DFT results

compound	system	theory	remark	¹¹⁵In nuclear quadrupole coupling constant (C_Q) [MHz]	quadrupolar asymmetry
InGaZnO4 (amorphous, quench rate = 270 K/ps)	In atom (with a share of the trapped electrons; neighbours O at 2.10, 2.11, 2.12 and 2.51 Å; nearest metal Ga at 2.76 Å; 1.8 Å from the defect) at an O vacancy (charge 0; the missing O was bonded to 1 In, 1 Ga and 2 Zn; nearest metals Ga at 1.7 Å, In at 1.8 Å, Zn at 2.5 Å, Zn at 2.6 Å and Ga at 3.4 Å)	DFT-r2SCAN	such values missed their lab check, which had only other elements; a learned potential made the glass	-197	0.87